With PBE, we obtain for the O_C defect (next to 3 C and 1 Si) in SiC3 (R3m) (biaxially strained by -0.75% in the (0001) plane ({111} in cubic notation), substituted fraction 1/21) a computed widest DOS gap near the Fermi level EF of 0.529 eV and a computed energy separation between the highest filled and lowest empty states of 0.079 eV.
Calculations on the (0 1 0) surface plane of NbTiSi2 (Cmmm) (4.5 Å thick film) with PBEsol yield a work function Φ of 3.76 eV.
With PBEsol, we obtain for the Nb_Ta defect in MoTa (Cmmm) (1 out of 16) a density of states within about 0.4 eV of the Fermi energy of 0.698 states/eV per atom.
In experiments on Li2O (Fm-3m), the static permittivity is 6 (at 7-15 GHz, before irradiation, microwave cavity perturbation). With r2SCAN, we obtain for α-lithium oxide a static dielectric constant of 7.0.
Calculations on the neutral V_Sr defect in strontium cerate (SrCeO3) (P3m1) (biaxially strained by -1.5% in the (0001) plane (ordered-cell indices), supercell of 45 atoms) with PBE yield a computed widest DOS gap near the Fermi level EF of 1.712 eV and a computed energy separation between the highest filled and lowest empty states of 0.000 eV.
Calculations on the neutral V_B defect (next to 6 B) in rhombohedral boron carbide (60-atom supercell) with PBEsol (remark: doubtful: the moment doesn't fit the electron count, so bands are partly filled on this k-mesh) yield a total spin moment per cell of 0.622 μ_B and a maximum site-projected spin moment of 0.042 μ_B.
With PBE, we obtain for a (110) film of HgMgS2 (about 11 Å thick ({100} on the underlying cubic axes)) (remark: doubtful) a density of states within about 0.2 eV of the Fermi energy of 0.156 states/eV per atom.
With PBEsol, we obtain for the neutral V_In defect (site 2 of 2) in BiIn2Ni6Sb (P2) (30-atom supercell) a mean radial displacement of the defect's first coordination shell (positive outward) of 0.079 Å and a largest displacement magnitude among host-lattice atoms of 0.792 Å.
Calculations on a 2D slab of BiSb5Te9 (Cm) (2-layer) with PBE+D3(BJ) yield an ionization potential (IP) of 4.72 eV.
With PBE, we obtain for the neutral V_Si defect (site 2 of 2) in GeSi5N8 (I-4) (relative to the pure elements, supercell of 28 atoms) (remark: doubtful: it includes the strain energy of another functional's geometry) an E_form of 9.83 eV.
Calculations on the O_P defect (next to 1 Mo, 4 Ta and 1 W) in MoWTa2P4 (Amm2) (1 out of 12) with r²SCAN+D3(BJ) (remark: doubtful: it includes the strain energy of another functional's geometry) yield an energy of substitution of -0.04 eV.
Calculations on the (1 1 0) surface plane of L10 NiFe (5.2 Å thick film) with PBE yield a density of states within about 0.2 eV of the Fermi energy of 1.028 states/eV per atom, a spin polarization around the Fermi energy of -67.33 % and a maximum site-projected spin moment of 2.966 μ_B.
Calculations on Cd2Th (P6/mmm) with PBEsol yield a volume of 24.4 Å3/atom.
With LDA, we obtain for the (0 0 1) surface plane of Nb2Ta3 (C2/m) (15.4 Å thick film) a mean nearest-neighbor separation of 2.732 Å, a height difference between the highest and lowest nuclei in the film of 13.97 Å and a separation of the closest pair of atoms of 2.626 Å.
Calculations on a sheet of NbSSe (R3m) (1 layer) with PBE yield a computed band-gap energy of 0.00 eV.
Calculations on the W_Nb defect in NbTa2C3 (C2/m) (1 out of 5) with PBE yield a density of states within about 0.4 eV of the Fermi energy of 0.346 states/eV per atom.